First-principles data

Compound  Space group  Theory  Remark  Alloy formation enthalpy from the Pmn21 parent compounds Ag2CdSiS4 and Ag2CdGeS4 [meV per atom]
Ag4Cd2GeS8Si  Pm  OFR2  doubtful: it includes the strain energy of another functional's geometry  0.493